CdGa3 (Cmmm) (-2% uniaxial strain along [010]) was studied in r2SCAN meta-GGA, where its volume equals 19.0 Å³/atom.
Within HSE06+D3(BJ), C₁₂H₄F₄Cl₂O₂ (P-1) (at 3 GPa) is found to have a calculated E_gap of 1.96 eV.
FeGaIrPd (F-43m) was studied in DFT (PBEsol) (remark: doubtful: the cell is unstable against strain in DFT), where its C11 equals 194.8 GPa, its C12 equals 225.8 GPa and its C44 equals 94.42 GPa.
epsilon-tungsten hemicarbide (-0.8% uniaxial deformation along [0001]) was studied in r2SCAN meta-GGA, where its mean lateral strain ε_lat equals 0.293 %.
Within PET-OMat-S (machine-learned potential), L12 Rh₃Ta is found to have a K_0 of 253 GPa.
C₄OV₄W (R-3m) was studied in r2SCAN meta-GGA, where its E_f equals -0.72 eV/atom.
gamma titanium monoaluminide was studied in MS2, where its near-Fermi-level density of states (DOS, window half-width ≈ 0.2 eV) equals 0.814 states/eV per atom and its mean Fermi speed equals 3.963 10⁵ m/s.
Within vdW-DF-cx, AgBi₂Ca (P4/nmm) is found to have an E_f of -0.44 eV/atom.
Ag₃AuTi₃ (Cmmm) ((010) biaxial strain, ε = -2.4%) was studied in MS-B86bl, where its calculated E_gap equals 0.00 eV.
Cu₂MnTe₄Zn (P-42m) was studied in DFT (PBEsol) (remark: not the ground state), where its near-Fermi-level density of states (DOS, window half-width ≈ 0.4 eV) equals 0.516 states/eV per atom and its maximum local spin moment equals 3.559 μB.
Within r2SCAN meta-GGA, HfInNb₂ (P4/mmm) (remark: doubtful) is found to have a mean Fermi speed of 2.771 10⁵ m/s.
B₂O₆PbSr (R-3) was studied in MACE-MPA-0 (machine-learned potential), where its volume equals 13.1 Å³/atom.